CaLaGaPb (space group Amm2) / PET-OMat-S (machine-learned potential) / Hill-averaged shear modulus G_H 21.09 GPa / E_Hill 54.37 GPa / Poisson's ratio (Hill) 0.289 / speed of sound (longitudinal, polycrystalline) 3.392 km/s / polycrystalline shear wave velocity 1.848 km/s / θ_D from the mean sound velocity 196.1 K
InBi₂Se₄ (space group Pbam) / MACE-MPA-0 (machine-learned potential) (remark: doubtful: it relaxed to a cell whose proportions differ from the given one's by over 8%) / Hill-averaged shear modulus G_H 11.03 GPa / E_Hill 27.70 GPa / Poisson's ratio (Hill) 0.256 / speed of sound (longitudinal, polycrystalline) 2.208 km/s / polycrystalline shear wave velocity 1.265 km/s / θ_D from the mean sound velocity 135.8 K
ScNi₂TaO₆ (space group R3) / r²SCAN / Hill-averaged shear modulus G_H 81.87 GPa / E_Hill 215.2 GPa / second-order elastic constant C11 302.5 GPa / second-order elastic constant C12 143.6 GPa / second-order elastic constant C13 140.6 GPa
Sc₅P₄S (space group I4/mmm) / PET-OMat-S (machine-learned potential) / Hill-averaged shear modulus G_H 60.52 GPa / E_Hill 149.4 GPa / second-order elastic constant C11 169.3 GPa / second-order elastic constant C12 79.54 GPa / second-order elastic constant C13 32.25 GPa / second-order elastic constant C33 217.2 GPa
Al7P2As3Sb2 (space group R3m) / PET-OMat-S (machine-learned potential) / Hill-averaged shear modulus G_H 35.70 GPa / E_Hill 90.06 GPa / second-order elastic constant C11 113.7 GPa / second-order elastic constant C12 37.77 GPa / second-order elastic constant C13 33.22 GPa / second-order elastic constant C33 130.7 GPa
HgAlInS2Te2 (space group C2) / PET-MAD-S 1.6 (machine-learned potential) / Hill-averaged shear modulus G_H 17.15 GPa / E_Hill 43.63 GPa / Poisson's ratio (Hill) 0.272 / speed of sound (longitudinal, polycrystalline) 3.220 km/s / polycrystalline shear wave velocity 1.802 km/s / θ_D from the mean sound velocity 192.8 K
Tl₂HCl (space group P4/mmm) / GGA-PBEsol / Hill-averaged shear modulus G_H 7.51 GPa / E_Hill 20.33 GPa / second-order elastic constant C11 33.30 GPa / second-order elastic constant C12 29.50 GPa / second-order elastic constant C13 5.52 GPa
RuFeCo₄ (space group Pmmm) / SevenNet-0 (machine-learned potential) / Hill-averaged shear modulus G_H 81.47 GPa / E_Hill 220.6 GPa / Poisson's ratio (Hill) 0.354 / speed of sound (longitudinal, polycrystalline) 6.079 km/s / polycrystalline shear wave velocity 2.890 km/s / θ_D from the mean sound velocity 433.4 K
CsNbCl₃ (space group P6₃/mmc) / PET-OMat-S (machine-learned potential) / Hill-averaged shear modulus G_H 12.84 GPa / E_Hill 30.20 GPa / second-order elastic constant C11 29.55 GPa / second-order elastic constant C12 12.78 GPa / second-order elastic constant C13 -0.43 GPa / second-order elastic constant C33 58.43 GPa
Mg₃Sn₂Se₂Te₃ (space group C2/m) / MACE-MPA-0 (machine-learned potential) / Hill-averaged shear modulus G_H 22.41 GPa / E_Hill 56.52 GPa / Poisson's ratio (Hill) 0.261 / speed of sound (longitudinal, polycrystalline) 3.639 km/s / polycrystalline shear wave velocity 2.070 km/s / θ_D from the mean sound velocity 228.3 K
In₃Se₂S (space group Immm) / MACE-MPA-0 (machine-learned potential) / Hill-averaged shear modulus G_H 15.69 GPa / E_Hill 39.03 GPa / Poisson's ratio (Hill) 0.244 / speed of sound (longitudinal, polycrystalline) 2.817 km/s / polycrystalline shear wave velocity 1.639 km/s / θ_D from the mean sound velocity 184.3 K
Ir₈Li₃MgGe₄ (space group I4/mmm) / PET-OMAD-S (machine-learned potential) / Hill-averaged shear modulus G_H 87.63 GPa / E_Hill 226.8 GPa / second-order elastic constant C11 329.9 GPa / second-order elastic constant C12 144.5 GPa / second-order elastic constant C13 111.2 GPa / second-order elastic constant C33 273.6 GPa
TiNiGe half-Heusler / SevenNet-l3i5 (machine-learned potential) / Hill-averaged shear modulus G_H 53.28 GPa / E_Hill 144.8 GPa / second-order elastic constant C11 246.3 GPa / second-order elastic constant C12 132.6 GPa / second-order elastic constant C44 51.04 GPa / Poisson's ratio (Hill) 0.358
LiBiOSe (space group P4/nmm) / SevenNet-l3i5 (machine-learned potential) / Hill-averaged shear modulus G_H 24.36 GPa / E_Hill 65.54 GPa / second-order elastic constant C11 133.7 GPa / second-order elastic constant C12 64.61 GPa / second-order elastic constant C13 47.34 GPa / second-order elastic constant C33 79.22 GPa
ScTa₂Ga₄ (space group I4/mmm), constrained to the ScV₂Ga₄ lattice / MACE-MPA-0 (machine-learned potential) / Hill-averaged shear modulus G_H 86.29 GPa / E_Hill 231.2 GPa / second-order elastic constant C11 333.1 GPa / second-order elastic constant C12 206.5 GPa / second-order elastic constant C13 184.3 GPa / second-order elastic constant C33 350.6 GPa
ZrTi₃Pd₄In₂Sb₂ (space group C2) / PET-OMat-S (machine-learned potential) / Hill-averaged shear modulus G_H 49.41 GPa / E_Hill 129.7 GPa / Poisson's ratio (Hill) 0.313 / speed of sound (longitudinal, polycrystalline) 4.858 km/s / polycrystalline shear wave velocity 2.536 km/s / θ_D from the mean sound velocity 309.1 K
Y3P2 (space group R-3m) / MACE-MPA-0 (machine-learned potential) / Hill-averaged shear modulus G_H 29.98 GPa / E_Hill 78.44 GPa / second-order elastic constant C11 123.5 GPa / second-order elastic constant C12 39.25 GPa / second-order elastic constant C13 44.91 GPa / second-order elastic constant C33 108.2 GPa
AuCoS₂ (space group P2/c) / PET-OMat-S (machine-learned potential) / Hill-averaged shear modulus G_H 41.75 GPa / E_Hill 110.8 GPa / Poisson's ratio (Hill) 0.327 / speed of sound (longitudinal, polycrystalline) 4.536 km/s / polycrystalline shear wave velocity 2.301 km/s / θ_D from the mean sound velocity 299.5 K
Sr₃N₂ (space group R3̄c) / GGA-PBEsol / Hill-averaged shear modulus G_H 26.42 GPa / E_Hill 68.87 GPa / second-order elastic constant C11 101.7 GPa / second-order elastic constant C12 50.69 GPa / second-order elastic constant C13 34.24 GPa
MoO₂ (space group Pa3̄), constrained to the RuO₂ lattice / GGA-PBEsol (remark: doubtful) / Hill-averaged shear modulus G_H 89.40 GPa / E_Hill 247.6 GPa / second-order elastic constant C11 451.9 GPa / second-order elastic constant C12 310.9 GPa / second-order elastic constant C44 104.8 GPa / Poisson's ratio (Hill) 0.385
Pb₅C₃Ge₂ (space group P3m1) / PET-MAD-S 1.6 (machine-learned potential) / Hill-averaged shear modulus G_H 24.92 GPa / E_Hill 65.22 GPa / second-order elastic constant C11 88.56 GPa / second-order elastic constant C12 37.53 GPa / second-order elastic constant C13 39.84 GPa / second-order elastic constant C33 100.0 GPa
Cs2Sn2O5 (space group C2/m) / MACE-MPA-0 (machine-learned potential) / Hill-averaged shear modulus G_H 21.76 GPa / E_Hill 56.32 GPa / Poisson's ratio (Hill) 0.294 / speed of sound (longitudinal, polycrystalline) 3.822 km/s / polycrystalline shear wave velocity 2.063 km/s / θ_D from the mean sound velocity 248.3 K
BaTiP₂ (space group R3̄m) / PET-OMat-S (machine-learned potential) / Hill-averaged shear modulus G_H 38.85 GPa / E_Hill 98.24 GPa / second-order elastic constant C11 110.1 GPa / second-order elastic constant C12 36.86 GPa / second-order elastic constant C13 51.44 GPa / second-order elastic constant C33 132.3 GPa
SrPb₂N₂ (space group P3̄m1) / PET-MAD-S 1.6 (machine-learned potential) / Hill-averaged shear modulus G_H 17.47 GPa / E_Hill 44.16 GPa / second-order elastic constant C11 118.9 GPa / second-order elastic constant C12 40.90 GPa / second-order elastic constant C13 8.37 GPa / second-order elastic constant C33 23.22 GPa